Pt4AlTe4Br3 (P-3m1, No. 164) by r2SCAN+rVV10 -> modulus of rigidity (G) 7 GPa, tensile modulus 19 GPa
TmNi2P2 (I4/mmm, No. 139) by r²SCAN -> modulus of rigidity (G) 92 GPa, tensile modulus 232 GPa
SrZnO2 (P-4m2, No. 115) by r²SCAN -> modulus of rigidity (G) 40 GPa, tensile modulus 106 GPa
MgAl2SnN4 (Pc) by r2SCAN+rVV10 -> modulus of rigidity (G) 95 GPa, tensile modulus 242 GPa
Cs2CuAlCl5F (P-1, No. 2) by r²SCAN -> modulus of rigidity (G) 4 GPa, tensile modulus 9 GPa
Sc2Be17 (R-3m, No. 166) by r²SCAN -> modulus of rigidity (G) 137 GPa, tensile modulus 295 GPa
Hf8Te7 (I4mm) by r2SCAN+D4 -> modulus of rigidity (G) 23 GPa, tensile modulus 58 GPa
MgNi (Cmcm, No. 63) by r²SCAN -> modulus of rigidity (G) 26 GPa, tensile modulus 70 GPa
natisite-type Li2VSiO5 by r²SCAN -> modulus of rigidity (G) 67 GPa, tensile modulus 169 GPa
Sc3TaO7 (Cmcm, No. 63) by r²SCAN -> modulus of rigidity (G) 99.5 GPa, tensile modulus 254 GPa
Ba2Cd3O5 (C2/m, No. 12) by r²SCAN -> modulus of rigidity (G) 41 GPa, tensile modulus 109 GPa
MgV2O6 (Pbcn, No. 60) by r2SCAN+U -> modulus of rigidity (G) 33 GPa, tensile modulus 85 GPa
Y3Ge8 (Immm, No. 71) by r²SCAN -> modulus of rigidity (G) 50 GPa, tensile modulus 124 GPa
K2ScCuP2 (P-4m2, No. 115) by r2SCAN+rVV10 -> modulus of rigidity (G) 22 GPa, tensile modulus 55 GPa
Dy4Sn3O12 (P-1, No. 2) by r²SCAN -> modulus of rigidity (G) 82 GPa, tensile modulus 212 GPa
ordered Mg0.5Zn0.5O (Fd-3m, No. 227) by r²SCAN -> modulus of rigidity (G) 92 GPa, tensile modulus 236 GPa
BeGa2O4 (Fd-3m, No. 227) by r²SCAN -> modulus of rigidity (G) 128 GPa, tensile modulus 319 GPa
ScTi2Ni4Pd5 (P4/mmm, No. 123) by r²SCAN -> modulus of rigidity (G) 85 GPa, tensile modulus 222 GPa
Ba5Cr2O7 (Immm) by r²SCAN -> modulus of rigidity (G) 45 GPa, tensile modulus 116 GPa
ordered Mg0.75Zn1.25PtO4 (Cm, No. 8) by r²SCAN -> modulus of rigidity (G) 63 GPa, tensile modulus 168 GPa
MnO (I-4m2, No. 119) by r2SCAN+U -> modulus of rigidity (G) 27 GPa, tensile modulus 75 GPa [experiment: MnO (Fm-3m): shear modulus 67 GPa (polycrystal, 298 K); MnO (cubic, Fm-3m): Young's modulus 173 GPa (293 K, polycrystal average from single-crystal data)]
CaIrSi (Pnma, No. 62) by r²SCAN -> modulus of rigidity (G) 59 GPa, tensile modulus 153 GPa
Ta3SiTe6 (Pnma, No. 62) by r2SCAN+rVV10 -> modulus of rigidity (G) 27 GPa, tensile modulus 66 GPa
SnSiO4 (I41/amd) by r²SCAN -> modulus of rigidity (G) 98 GPa, tensile modulus 256 GPa
Li2Ni4O5 (P-3m1, No. 164) by r2SCAN+U+rVV10 -> modulus of rigidity (G) 99 GPa, tensile modulus 250 GPa
Mn7Ge3O20 (Cm, No. 8) by r²SCAN -> modulus of rigidity (G) 44 GPa, tensile modulus 117 GPa
La2OS (R-3m, No. 166) by r²SCAN -> modulus of rigidity (G) 54 GPa, tensile modulus 138 GPa
Ca6Au5 (Immm) by r²SCAN -> modulus of rigidity (G) 18 GPa, tensile modulus 48 GPa
Zr5Al3C (P63/mcm) by r²SCAN -> modulus of rigidity (G) 68 GPa, tensile modulus 168 GPa
NaGdGe30Te24Se8 (Cm, No. 8) by r2SCAN+rVV10 -> modulus of rigidity (G) 25 GPa, tensile modulus 61 GPa
Al2Hf3N6 (R-3m, No. 166) by r2SCAN+rVV10 -> modulus of rigidity (G) 92 GPa, tensile modulus 243 GPa
BiAuS2 (P3_121, No. 152) by r2SCAN+rVV10 -> modulus of rigidity (G) 15 GPa, tensile modulus 38 GPa